| formula | symmetry | case | method | remark | result |
|---|---|---|---|---|---|
| Zn2Ga2Al3 | C2/m | - | r²SCAN-L | - | DOS near E$_{F}$ (about ±0.2 eV) 0.370 states/eV per atom |
| CsCl2 | I4/mmm | - | HSE | - | cell volume per atom 42.9 Å^3/atom |
| Ir7Al | Fm-3m | neutral Ir vacancy (next to 12 Ir), 32-atom cell, Al-rich | revTPSS | doubtful: it includes the strain energy of another functional's geometry | formation energy E$_{f}$ 2.87 eV |
| CoNbZrSi$_{2}$ | I-4m2 | - | GGA-PBEsol | - | DOS near E$_{F}$ (about ±0.4 eV) 0.819 states/eV per atom; DOS spin polarization near E$_{F}$ -2.81 %; maximum spin magnetic moment on a single atom 1.039 μ_B |